bare Ru(0001), reaction [C6H15O3Si]* + HfCp2Me2 → Me* + [C6H15O3Si]Hf(C5H5)2Me* (HfCp2Me2 = bis(cyclopentadienyl)dimethylhafnium) at a full inhibitor layer of trimethoxy(propyl)silane (bound by Si(nPr)(OMe)3 → SiC6H15O3* + ½ H2; 1.9 per nm²), less one molecule per cell,, 1.57 nm² cell by rev-vdW-DF2//r2SCAN+rVV10 (remark: not checked against measurements) => ΔE$_{r}$ for forming the adsorbed products from the non-interacting reactants -0.37 eV
amorphous SiO2 with 4.1 OH per nm², reaction [C4H12NSi]* + CoCp(CO)2 → [C4H12NSi]Co(C5H5)(CO)* + CO (CoCp(CO)2 = dicarbonyl(cyclopentadienyl)cobalt) at a full inhibitor layer of bis(dimethylamino)dimethylsilane (bound by SiMe2(NMe2)2 + H* → SiC4H12N* + C2H7N; 2.1 per nm²), less one molecule per cell,, 1.45 nm² cell by ωB97M-V//r2SCAN+rVV10 (remark: not checked against measurements; one patch of a glass that a learned potential made; the reference layer relaxed to a lower form; the slab has a lower form) => ΔE$_{r}$ for forming the adsorbed products from the non-interacting reactants 0.61 eV, ΔE$_{r}$ for non-interacting reactants going to non-interacting products 0.72 eV
clean (110) surface of tungsten, reaction Hf(NO3)4 → HfN4O12* (with its ring open) at a full inhibitor layer of butanethiol (bound by BuSH → C4H9S* + ½ H2; 6.1 per nm²), less one molecule per cell,, in-plane cell area 1.48 nm² by rev-vdW-DF2//r2SCAN+rVV10 (remark: not checked against measurements; other bonds change too; the inhibitors move aside, over an unknown barrier; the reference layer relaxed to a lower form) => ΔE$_{r}$ for forming the adsorbed products from the non-interacting reactants -9.85 eV
amorphous HfO$_{2}$ with 6.7×10¹⁴ OH/cm², reaction HfCl4 → HfCl3* + Cl* at a full inhibitor layer of butanoic acid (bound by nPrCOOH + OH* → C4H7O2* + H2O; 5.0 per nm²), in-plane cell area 1.19 nm² by HSE06-D3(BJ)//r2SCAN+rVV10 (remark: not checked against measurements; in the adsorbed product the ligand only bridges to the surface; one patch of a glass that a learned potential made; other bonds change too; the inhibitors move aside, over an unknown barrier) => ΔE$_{r}$ for forming the adsorbed products from the non-interacting reactants -0.85 eV
clean (0001) surface of cobalt, reaction Hf(MeCp)2Me2 → C14H19Hf* + H* (by C-H scission; Hf(MeCp)2Me2 = dimethylbis(methylcyclopentadienyl)hafnium), in-plane cell area 1.47 nm² by optB88-vdW//r2SCAN+rVV10 (remark: not checked against measurements) => energy change from isolated reactants to adsorbed products, surface annealed -1.30 eV
TiN(111), with a full layer of F in the places of the next N, reaction F* + Hf(NMe2)4 → NMe2* + HfF(NMe2)3 (Hf(NMe2)4 = tetrakis(dimethylamido)hafnium), 0.93 nm² cell by r2SCAN+rVV10 (remark: not checked against measurements; the product isn't quite the equation's) => ΔE$_{r}$ for non-interacting reactants going to non-interacting products 0.45 eV
amorphous Al$_{2}$O$_{3}$ with 7.2×10¹⁴ OH/cm², reaction O-H* + MoO2Cl2 → O-MoO2Cl* + HCl at a full inhibitor layer of octylphosphonic acid (bound by OctPO3H2 → OctPO3H2*; 4.5 per nm²), less one molecule per cell,, in-plane cell area 1.11 nm² by optB88-vdW//r2SCAN+rVV10 (remark: not checked against measurements; one patch of a glass that a learned potential made; the reference layer relaxed to a lower form; the slab has a lower form) => ΔE$_{r}$ for non-interacting reactants going to non-interacting products 0.31 eV
AlN(0001) terminated by 75% Al-NH$_{2}$ and 25% Al-NH$_{3}$, following the surface step N-H(s) + MoOCl$_{4}$ → N-MoOCl$_{3}$(s) + HCl, reaction MoOCl3* + H2 → MoHOCl2* + HCl, in-plane cell area 1.00 nm² by r2SCAN+rVV10 (remark: not checked against measurements; the polar slab has an unscreened field; the precursor's own reaction is doubtful) => ΔE$_{r}$ for forming the adsorbed products from the non-interacting reactants 0.44 eV, ΔE$_{r}$ for non-interacting reactants going to non-interacting products 0.88 eV, product desorption energy 0.44 eV
bare WC(0001) with W termination, reaction Ru(tmm)(CO)3 → Ru(tmm)(CO)2* + CO* (Ru(tmm)(CO)3 = tricarbonyl(trimethylenemethane)ruthenium), in-plane cell area 0.88 nm² by optB88-vdW//r2SCAN+rVV10 (remark: not checked against measurements) => ΔE$_{r}$ for forming the adsorbed products from the non-interacting reactants -5.32 eV
Ge(100)-(2×1):H with one H per dimer atom, reaction Ge-H* + Si2H6 → Ge-SiH2(SiH3)* + H2, in-plane cell area 1.28 nm² by optB88-vdW//r2SCAN+rVV10 (remark: not checked against measurements; other bonds change too) => ΔE$_{r}$ for forming the adsorbed products from the non-interacting reactants -0.60 eV, ΔE$_{r}$ for non-interacting reactants going to non-interacting products -0.54 eV, product desorption energy 0.06 eV
bare TaN(100), cubic phase, distorted, reaction HfCp(NMe2)3 → Hf(C5H5)(NMe2)2* + NMe2* (HfCp(NMe2)3 = (cyclopentadienyl)tris(dimethylamido)hafnium), in-plane cell area 1.54 nm² by optB88-vdW//r2SCAN+rVV10 (remark: not checked against measurements; a structure isn't fully relaxed; its electronic state is in doubt; the ideal slab's distortion is peculiar to this cell) => ΔE$_{r}$ for forming the adsorbed products from the non-interacting reactants -3.71 eV
clean (110) surface of molybdenum, reaction MoO2Cl2 → MoO2Cl* + Cl* at a full inhibitor layer of CF3C2H4SH (bound by CF3C2H4SH → C3H4SF3* + ½ H2; 5.9 per nm²), less one molecule per cell,, in-plane cell area 1.54 nm² by optB88-vdW//r2SCAN+rVV10 (remark: not checked against measurements; the reference layer relaxed to a lower form) => ΔE$_{r}$ for forming the adsorbed products from the non-interacting reactants -2.41 eV